{"compound": "AsLi", "space_group": "P2₁/c", "method": "r2SCAN", "compression modulus [GPa]": 34}
{"compound": "O₆PbSr₄", "space_group": "R3̄c", "method": "r2SCAN", "compression modulus [GPa]": 89}
{"compound": "HfZr5N4", "space_group": "C2/m", "method": "r2SCAN", "compression modulus [GPa]": 192}
{"compound": "MoNd₂O₁₄Te₄", "space_group": "P1̄", "method": "r²SCAN+rVV10", "compression modulus [GPa]": 48}